{"formula": "CaTe3O8", "sg": "C2/c", "case": "P substituting for O (site 2 of 4), 1 in 16", "xc": "DFT-r2SCAN", "substitutional energy [eV]": 4.2}
{"formula": "A-lanthana", "case": "Ti at the La position, 1 out of 18", "xc": "r2SCAN+rVV10", "remark": "doubtful: the run may have ended in a false, metastable or unconverged electronic or spin state", "substitutional energy [eV]": 2.5}